Computed values

r²SCAN predicts that Cr₂Ir₃B₅ in Imm2, orthorhombic has a magnetic moment of 0.00 μB/atom.

r²SCAN gives Sc2VInN in P4/mmm a magnetic moment of 0.00 μB/atom.

r²SCAN predicts that Mn₂CoB₂ in Cmmm, orthorhombic has a magnetic moment of 1.39 μB/atom.

r²SCAN+U predicts that nickel cobalt cyclotetraphosphate (NiCoP₄O₁₂) in C2/c, monoclinic has a magnetic moment of 0.00 μB/atom.